DFT results

CuSi2P3 [Imm2, No. 44], under 12 GPa
functional: r²SCAN
lattice parameter a: 3.573 Å
b-axis lattice constant: 10.70 Å
lattice parameter c: 5.093 Å
ρ_calc: 3.626 g/cc
mean NN distance: 2.169 Å
distance from copper to the closest atom in its first coordination shell: 2.183 Å

PtAg [P-6m2, No. 187]
functional: r²SCAN
lattice parameter a: 2.788 Å
lattice parameter c: 4.785 Å
ρ_calc: 15.61 g/cc
mean NN distance: 2.788 Å

Ga2Al4N5P [P3m1, No. 156], (11-20) biaxial strain, ε = +0.75%
functional: r²SCAN
lattice parameter a: 3.247 Å
lattice parameter c: 16.09 Å
ρ_calc: 3.962 g/cc
mean NN distance: 1.942 Å
distance from nitrogen to the closest atom in its first coordination shell: 1.896 Å
first-shell N bond distance (max.): 1.980 Å

Hf2N2S [P-3m1, No. 164], under 2 GPa
functional: r²SCAN
lattice parameter a: 3.558 Å
lattice parameter c: 6.371 Å
ρ_calc: 9.915 g/cc
mean NN distance: 2.239 Å
distance from sulfur to the closest atom in its first coordination shell: 2.789 Å
first-shell S bond distance (max.): 3.105 Å

Sr2IrCd [Cm, No. 8]
functional: GGA-PBEsol
lattice parameter a: 7.971 Å
b-axis lattice constant: 4.590 Å
lattice parameter c: 7.912 Å
ρ_calc: 5.843 g/cc
mean NN distance: 2.949 Å
mean interatomic distance between cadmium and its 3 nearest neighbouring atoms: 2.654 Å

Ba2YZrO6 [C2/m, No. 12], (001) biaxial strain, ε = -1.2%
functional: r²SCAN
lattice parameter a: 10.39 Å
b-axis lattice constant: 5.996 Å
lattice parameter c: 6.128 Å
ρ_calc: 5.830 g/cc
mean NN distance: 2.232 Å
distance from zirconium to the closest atom in its first coordination shell: 2.090 Å

α-Ta2C [P-3m1]
functional: r²SCAN
lattice parameter a: 3.110 Å
lattice parameter c: 4.943 Å
ρ_calc: 14.99 g/cc
mean NN distance: 2.189 Å
expt.: a = 3.104, c = 4.941 Å (Mo2C type, pseudohexagonal), density = 15 g/cm³

Fe2Pd4CuPt [Cmmm, No. 65]
functional: r²SCAN
lattice parameter a: 5.492 Å
b-axis lattice constant: 7.419 Å
lattice parameter c: 5.518 Å
ρ_calc: 11.76 g/cc
mean NN distance: 2.681 Å
distance from platinum to the closest atom in its first coordination shell: 2.703 Å

Cd3Zn3S2Te4 [Cm]
functional: HSE
lattice parameter a: 22.56 Å
b-axis lattice constant: 4.314 Å
lattice parameter c: 7.089 Å
ρ_calc: 5.333 g/cc
mean NN distance: 2.550 Å
interaxial angle β in the conventional cell: 90.08 °

ordered Sr0.5Ca0.5Br [R-3m, No. 166]
functional: r²SCAN
lattice parameter a: 4.364 Å
lattice parameter c: 29.36 Å
ρ_calc: 2.958 g/cc
mean NN distance: 3.079 Å
distance from bromine to the closest atom in its first coordination shell: 3.045 Å
first-shell Br bond distance (max.): 3.184 Å

HfTaVSi6 [P2, No. 3]
functional: r²SCAN
lattice parameter a: 4.729 Å
b-axis lattice constant: 6.556 Å
lattice parameter c: 4.774 Å
ρ_calc: 7.458 g/cc
mean NN distance: 2.536 Å
interaxial angle β in the conventional cell: 119.4 °

cubic antiperovskite PdCu3N
functional: r²SCAN
lattice parameter a: 3.844 Å
ρ_calc: 9.095 g/cc
mean NN distance: 2.081 Å

K3H2F [Immm], at 1.5 GPa
functional: r²SCAN
lattice parameter a: 3.817 Å
b-axis lattice constant: 5.387 Å
lattice parameter c: 11.47 Å
ρ_calc: 1.948 g/cc
mean NN distance: 2.670 Å
distance from potassium to the closest atom in its first coordination shell: 2.645 Å

NiAu2CuSn2 [Immm, No. 71], under 16 GPa
functional: r²SCAN
lattice parameter a: 3.798 Å
b-axis lattice constant: 4.026 Å
lattice parameter c: 12.45 Å
ρ_calc: 13.14 g/cc
mean NN distance: 2.605 Å
distance from gold to the closest atom in its first coordination shell: 2.558 Å

TlHHfF6 [P1, No. 1]
functional: GGA-PBEsol
remark: doubtful
lattice parameter a: 5.127 Å
b-axis lattice constant: 5.555 Å

La3CuN3 [P4/mmm, No. 123]
functional: r²SCAN
lattice parameter a: 3.773 Å
lattice parameter c: 8.724 Å
ρ_calc: 6.985 g/cc
mean NN distance: 2.239 Å

rock-salt CaSe [Fm-3m, No. 225]
functional: r²SCAN
lattice parameter a: 5.943 Å
ρ_calc: 3.767 g/cc
mean NN distance: 2.971 Å
distance from selenium to the closest atom in its first coordination shell: 2.971 Å
first-shell Se bond distance (max.): 2.971 Å
expt.: a = 5.91 Å (rocksalt), density = 3.8 g/cm³

KNa2POS3 [Cm, No. 8], (001) biaxial strain, ε = +1.5%
functional: r²SCAN
lattice parameter a: 7.864 Å
b-axis lattice constant: 9.700 Å
lattice parameter c: 5.729 Å
ρ_calc: 2.139 g/cc
mean NN distance: 2.119 Å
distance from oxygen to the closest atom in its first coordination shell: 1.531 Å

Hf2SnS2Se4 [P3m1, No. 156], (0001) biaxial strain, ε = -1.5%
functional: r²SCAN+D3(BJ)
lattice parameter a: 3.673 Å
lattice parameter c: 18.49 Å
ρ_calc: 6.577 g/cc
mean NN distance: 2.612 Å
distance from tin to the closest atom in its first coordination shell: 2.577 Å
first-shell Sn bond distance (max.): 2.666 Å

chalcopyrite AgGaS2
functional: r²SCAN
lattice parameter a: 5.750 Å
ρ_calc: 4.668 g/cc
mean NN distance: 2.354 Å
mean interatomic distance between silver and its 4 nearest neighbouring atoms: 2.553 Å
expt.: a = 5.757 Å, density = 4.72 g/cm³ (chalcopyrite, X-ray)

Pb2SeTe [Pmmn]
functional: r²SCAN
lattice parameter a: 4.417 Å
b-axis lattice constant: 7.716 Å
lattice parameter c: 7.651 Å
ρ_calc: 7.908 g/cc
mean NN distance: 3.122 Å

tetragonal CHN [I4mm]
functional: HSE06+D3
remark: doubtful: two programs disagree under rVV10
lattice parameter a: 4.425 Å
expt.: a = 4.63, c = 4.34 Å (phase I (tetragonal, high-temperature), diffraction)

ordered Ga1.5Al0.5NAs [Cmm2, No. 35]
functional: r²SCAN
lattice parameter a: 7.143 Å
b-axis lattice constant: 7.206 Å
lattice parameter c: 5.048 Å
ρ_calc: 5.291 g/cc
mean NN distance: 2.104 Å

SbInO3 [Pna21, No. 33]
functional: r²SCAN
lattice parameter a: 5.944 Å
b-axis lattice constant: 5.390 Å
lattice parameter c: 8.633 Å
ρ_calc: 6.835 g/cc
mean NN distance: 2.067 Å